Simulation summary

Compound  Space group  Method  Remark  Formation energy [eV/atom]
NaAlPo2  No. 140  DFT-r2SCAN  -  -0.6
SrPdMg  No. 187  r²SCAN+SOC  -  -0.4
TaMnIr2  No. 119  PET-OMat-S (machine-learned potential)  not the ground state  -0.4
Hf3S5Te  No. 157  rSCAN  doubtful: it includes the strain energy of another functional's geometry  -1.7
YNi4Al  No. 65  DFT-r2SCAN  -  -0.5
LiAgGa2Te4  No. 82  DFT-r2SCAN  -  -0.5
Ta2NbMo3  No. 123  DFT (LDA)  doubtful: it includes the strain energy of another functional's geometry  -0.2
NaAlTe2  No. 122  DFT-PBEsol  -  -0.6
AuZnGa  P-62m  LAK  doubtful: it includes the strain energy of another functional's geometry  -0.1
scandium monoselenide  No. 187  DFT-PBEsol  -  -1.6
WMoPtAl  No. 216  MACE-MPA-0 (machine-learned potential)  -  -0.2
tungsten triselenide  No. 14  DFT-r2SCAN  doubtful: it includes the strain energy of another functional's geometry  -0.1
InGa3Sb2As2  No. 156  DFT-HSE06  doubtful: it includes the strain energy of another functional's geometry  -0.3
SrCa2PbTeSe3  No. 6  r²SCAN-L  -  -1.7
SrLa2Al2  No. 65  mBEEF  -  -0.3
Al5P3As2  No. 160  r²SCAN-L  -  -0.7